Simulation summary

HSE06 ΔSCF on r2SCAN+rVV10 geometries predicts that a C atom (in C5CrO5; bonded to O and Cr; one of 5 alike) of the adsorbed product of the step Cr(CO)6 → Cr(CO)5* + CO on (0001) face of beta-Si₃N₄ bearing 6.0 NH₂ and 6.0 NH species per square nanometre (surface concentration Γ = 0.67 nm⁻²) (remark: not checked against measurements; the product may have lower forms; less sure, as electrons probably drifted into a level that the hole pulls down) has a XPS chemical shift of C 1s vs. C bonded to O and Cr in the free Cr(CO)₆ molecule of -2.67 eV.
rev-vdW-DF2 with HSE06 band edges predicts that Br_P in zincblende aluminium phosphide [F4̄3m] (Δμi = 0 for all elements, relative to the elemental phases) (remark: not checked against measurements) has a formation energy ΔEf with the Fermi level at the center of the bandgap of 1.13 eV and an equilibrium charge state for a mid-gap Fermi level of 2 e.
RPBE on r2SCAN geometries gives Be on Nb's site in NbN [P-6m2] (remark: not checked against measurements) a Be impurity formation energy, referenced to bulk Be and bulk Nb of 3.14 eV.
DFT (r2SCAN) predicts that an Mo atom dissolved interstitially in amorphous GeS₂ (for q = 0, averaged over cells with only the lowest-energy site of each counted) (remark: not checked against measurements; a learned potential made the glass; the guest binds to a flaw of the glass in some cells) has a formation energy in the Mo-rich limit (bulk Mo reference) of -0.46 eV and an E_sol vs. isolated Mo atom of -6.07 eV.
harmonic transition-state theory on RPBE//rev-vdW-DF2 predicts that the reaction Rh(EtCp)(cod)* → Rh(cyclo[CH2CH2CHCHCH2CHCHCH])(EtCp)* + H* on Rh(211) (cod: 1,5-cyclooctadiene) (remark: an adsorbate's ring lies on the surface, and has nearly left its metal) has a log10 of the reverse reaction rate per site in s⁻¹ at unit coverages and 300 °C of 0.9.
ωB97M-V//ωB97X-D3(BJ) gives the gas-phase dissociation YCl3(NCMe)⁻ (rearranged) → YCl2(NCMe) + Cl⁻ (NCMe: acetonitrile) (remark: not checked against measurements) a dissociation energy at 0 K of 3.09 eV.
DFT (r2SCAN) predicts that the (Zr_Hf + Nb_Hf) complex in monoclinic hafnium dioxide (charge +1, atom: O with 1 Nb at 1.92 Å, 1 Hf at 2.13 Å and 1 Zr at 2.23 Å, 1.9 Å from the defect) has a ground-state q_Bader(O) of -1.22 e and a change in O Bader charge relative to the perfect crystal of 0.07 e.
LAK on r2SCAN geometries predicts that a Zn atom (bonded to 4 O; 3.37 Å from the defect) at an O vacancy holding one H (charge -1; as H on metal; the missing O was bonded to 3 In and 1 Zn; nearest metals Zn at 1.8 Å, In at 1.9 Å, Zn at 2.0 Å, In at 2.8 Å and In at 3.7 Å) in amorphous In-Zn oxide (In:Zn = 1:3) (remark: such values missed their lab check; a learned potential made the glass; it may ionize in a larger cell; metals trap two of the electrons, and in HSE06 such forms are almost never as stable as charge +1; includes a lasting rearrangement of the glass) has a C_Q(⁶⁷Zn) of -33.1 MHz.
RPBE on r2SCAN+rVV10 geometries gives the Pt(111)/Pca2_1-Hf₀.₅Zr₀.₅O₂(111)/Pt(111) junction in short circuit (6 cation planes thick, ordered alloy, fcc Pt strained to fit the film, abrupt single-domain model, polarization counted from cubic fluorite, with 1/2 O removed for each outermost cation at its top interface, polarized away from the top interface) (remark: not checked against measurements; an electrode reconstructed in the reference capacitor) a Φn(top interface) − Φn(stoichiometric top interface) of -0.26 eV.
PBE0-D3(BJ)/SMD//B3LYP-D4 with no outer waters and a literature proton hydration energy predicts that the aqueous half-reaction [SnCl2(H2O)4]²⁺ + 2 e⁻ ⇌ [SnCl2(H2O)] + 3 H2O (remark: the same calculation in ωB97M-V/SMD missed its lab check; the method's mean absolute error on like measurements is 0.38 V) has a standard electrode potential vs SHE of 0.91 V.
TASK on r2SCAN geometries predicts that CdTe (F-43m) with Cl on 6.25% of the Te sites (9.0×10²⁰ cm⁻³) (periodic array of neutral dopants, at the undoped r2SCAN+rVV10 lattice, no spin-orbit coupling) (remark: not checked against measurements; the mass is rough, as the band is strongly mixed) has a zone-folding-corrected Fermi velocity ratio vF(doped)/vF(undoped band) of 0.98.
hybrid DFT (HSE06) predicts that the F-decorated V_O near the interface of SiO₂ on Si₀.₇₅Ge₀.₂₅(110) strained to match Si (0.3 Å into the a-SiO₂ from interface 1) (remark: one site in one model; not checked against measurements) has a F binding energy (positive if bound) relative to interstitial F 5.9 Å into amorphous SiO₂, Fermi level at the VBM of Si₀.₇₅Ge₀.₂₅ of 1.92 eV, a binding energy of F referenced to interstitial F (5.9 Å into the amorphous SiO₂), Fermi energy at mid-gap of Si₀.₇₅Ge₀.₂₅, positive = bound of 1.03 eV and an energy gained by binding F, relative to interstitial F 5.9 Å into a-SiO₂, for EF at the Si₀.₇₅Ge₀.₂₅ conduction-band edge of 0.62 eV.
rev-vdW-DF2 gives the band of the torsion of OH bonded to Si (one mode per cell) at the reacting site after the step Ge-O-H* + HfCl4 → Ge-O-HfCl3* + HCl (earlier: GeCl4 binds at O-H and loses Cl as HCl, then H2O replaces the grafted group's Cl with OH, releasing HCl (three times)) on (101)-oriented alpha-cristobalite SiO₂ with 4.9 Q3 Si-OH surface sites per nm² (cell area 1.6 nm²) (remark: not checked against measurements; the product may have lower forms; less sure, as it couples to atoms that were held) an infrared intensity I⊥ (per cell, field perpendicular to the surface plane) of 3.6 km/mol.
G0W0@ωB97X-D3(BJ)//ωB97X-D3(BJ) gives gaseous ZnMeF (name: fluoro(methyl)zinc) (remark: not checked against measurements) a binding energy of occupied level 2 counted down from the HOMO, degenerate levels counted once of 13.1 eV, a binding energy of occupied level 3 counted down from the HOMO, degenerate levels counted once of 13.9 eV, a binding energy of occupied level 4 counted down from the HOMO, degenerate levels counted once of 14.4 eV, a binding energy of occupied level 5 counted down from the HOMO, degenerate levels counted once of 17.8 eV, a binding energy of occupied level 6 counted down from the HOMO, degenerate levels counted once of 17.9 eV and a binding energy of occupied level 7 counted down from the HOMO, degenerate levels counted once of 22.6 eV.
PBEsol on HSE06 geometries gives the (Sn_Si + S_Si) complex in Si (silicon) (charge +1, spin 1/2, about C3v symmetry, nucleus: S with 3 Si at 2.41 to 2.42 Å and 1 Sn at 2.65 Å, part of the defect, 2.41 Å from the atom with the most spin) (remark: probably depends on the cell's size) a CQ(³³S) of 6.51 MHz and a spin density integrated over the atom's Voronoi cell of 0.048 electrons.
DFT (r2SCAN) gives an O atom (bonded to 3 Ga; 2.59 Å from the defect) at an O vacancy holding one H (charge -1; as H on metal; the missing O was bonded to 1 In and 2 Ga; nearest metals Ga at 1.6 Å, In at 1.7 Å, Ga at 2.1 Å, Ga at 3.2 Å and Ga at 3.8 Å) in amorphous In-Ga oxide (In:Ga = 1:2) (remark: such values missed their lab check; a learned potential made the glass; metals trap two of the electrons, and in HSE06 such forms are almost never as stable as charge +1) a ¹⁷O QCC (C_Q) of 5.24 MHz and a quadrupole asymmetry parameter η of 0.24.